DFT results

According to PW91, Co2Ni3PdRu2 in Pmm2, #25 has a mean density of states in a window of roughly ±0.2 eV centred on E_F of 1.551 states/eV per atom, a spin polarization near E_F of -8.90 % and a maximum atom-resolved spin moment of 1.408 μ_B.
According to GGA-PBEsol, a sheet of Ti3S5Se (on the lattice of Hf3S5Se) (remark: doubtful) has an EA of 5.57 eV.
At the PBE+U level, Co2MnMoO8 in C2/m shows a magnetization M of 0.42 μB per atom.
At the LDA+SOC level, CN3Nb2V2 in Imm2, #44 (+3% uniaxial strain along [001]) shows a mean density of states in a window of roughly ±0.2 eV centred on E_F of 0.511 states/eV per atom.